DFT (PBEsol) predicts that the band of the Si-H stretch of SiH bonded to three Si (one mode per cell) at the reacting site after the step GeH4(g) → GeH3* + H* (at two neighbouring top atoms (bare Si and bare Si)) on Si(111) surface with all other sites capped by H (simulation cell of 1.2 nm²) (remark: not checked against measurements; the product may have lower forms) has an infrared intensity (per cell, field normal to the surface) of 2.6 km/mol. ωB97X-D3(BJ) predicts that gaseous In(hfac) (name: (hexafluoroacetylacetonato)indium) has a zero-point energy of 1.820 eV. DFT (PBEsol) gives a random distribution of O on the N sublattice of NZr (Fm$\bar{3}$m, no. 225) (12.0 defects per 100 lattice sites, i.e. 24% of the N sublattice) a density of 7.43 g/cm³ and a volume change from the perfect crystal with as many sites (uncertain by 0.5 points or more) of 0.0 %. r2SCAN ΔSCF on r2SCAN+rVV10 geometries predicts that a surface Ni atom (bonded to 5 Si, and to Ta of the adsorbate; level with the adsorbate-free surface's top heavy atom) beside intact adsorbed TaCl5 on clean NiSi(010) slab (Miller indices referred to the Pnma cell with b shortest) (at a coverage of 0.89/nm²) (remark: its lab check passed, but had no case like this; the thin slab distorts; the surface is metastable, as it has a lower form; its calibration, in a metal, may not carry over; at best metastable, as a reacted form is lower) has a core-level Ni 2p3/2 binding energy (from the Fermi level, calibrated to one measured line) of 853.61 eV. r2SCAN meta-GGA predicts that La-doped wurtzite ZnO with La on 4.17% of cation sites and charge-compensating vacancies on 2.08% of cation sites (zero stress, one Zn$_{45}$La$_{2}$O$_{48}$ special quasirandom structure (SQS)) (remark: not checked against measurements) has a longitudinal sound speed along c at open circuit of 6.09 km/s. HSE06-D3(BJ)//r2SCAN+rVV10 predicts that the reaction O-SiMe3* + NH3 → O-H* + SiMe3(NH2) (inhibitor's displacement; following O-H* + SiMe3(NMe2) → O-SiMe3* + HNMe2; the grafted Si is bonded to one O of the surface) on hydroxylated α-Al2O3(0001), with 15.3 bridging OH per nm² (1.37 nm² cell) (remark: not checked against measurements) has an adsorption energy before reaction (negative if bound) of -0.49 eV, a reaction energy (from the separated reactants to the separated products) of 0.66 eV, a reaction energy (from the separated reactants to the adsorbed products, before desorption) of -0.18 eV and a desorption energy of the gaseous product of 0.83 eV. RPBE gives a single Cu adatom on Ru(0001) with Ni in a quarter of its top layer (remark: not checked against measurements; the added element's arrangement is assumed) a hopping diffusion barrier in the easiest direction of 0.096 eV. transition-state theory on optB88-vdW//r2SCAN+rVV10 predicts that the reaction Hf(OtBu)4 → C16H35HfO4* + H* (by C-H scission; Hf(OtBu)4 = tetrakis(tert-butoxo)hafnium) at a full inhibitor layer of butanethiol (bound by BuSH → C4H9S* + ½ H2; 6.1 per nm²) on bare Cu(111) surface (1.48 nm² supercell, gas pressure 10 Pa) (remark: not checked against measurements; a surface atom is drawn up, over an unknown barrier; from a constrained structure, not a true saddle; the final products' energy is unknown; with estimated vibrations) has a log10 of the net rate per site in s⁻¹, ignoring competing reactions (150 °C) of -41.3, a log10 of the net rate per site in s⁻¹, ignoring competing reactions (250 °C) of -34.5 and a log10 of the net rate per site in s⁻¹, ignoring competing reactions (350 °C) of -29.8.